HSE06+D3(BJ) run on GaAs5Se6Te3 [P3m1], +3% biaxial strain in the (0001) plane finished: calculated direct band gap = 0.685 eV
HSE06@PBE run on tetragonal ZrSnSe₂S₂ [P-4, No. 81] finished: calculated direct band gap = 2.158 eV
B3PW91 run on Sn3GeO8 [Immm] finished: calculated direct band gap = 3.148 eV, optical transition energy (median) = 11.56 eV
SCAN run on monoclinic ordered YTa₀.₅Nb₀.₅O₄ [P2, No. 3] finished: calculated direct band gap = 4.261 eV
r2SCAN0 run on hexagonal Li₂NbVSe₄ [P-6m2, No. 187] finished: calculated direct band gap = 1.446 eV
ωB97X run on hexagonal LuHI₂ [P6₃/mmc, No. 194], under uniaxial strain of +0.8% in the [11-20] direction finished: calculated direct band gap = 8.568 eV
HSE06 run on trigonal In₃AlGa₂P₃Sb₃ [P31m, No. 157], lattice fixed to that of In₃AlGa₂As₃Sb₃ finished: calculated direct band gap = 0.396 eV
HSE06+D3 run on monoclinic C₁₀H₈N₂ [P2₁/c, No. 14], under uniaxial strain of +1% in the [001] direction finished: calculated direct band gap = 4.220 eV
DD-RSH-CAM run on monoclinic ordered Cs₀.₅K₀.₅IO₃ [Pm, No. 6] finished: calculated direct band gap = 5.753 eV
HSE06+D3(BJ) run on monoclinic C₁₀H₄N₂S₂ [P2₁/c, No. 14] finished: calculated direct band gap = 2.695 eV, hole effective mass (harmonic mean over directions) = 2.706 m_e
HSE06 run on orthorhombic ordered GeSe₀.₅Te₀.₅ [Pmn2₁, No. 31] finished: calculated direct band gap = 1.052 eV
B3PW91 run on tetragonal La₂HfN₂S₂ [I4/mmm, No. 139] finished: calculated direct band gap = 2.186 eV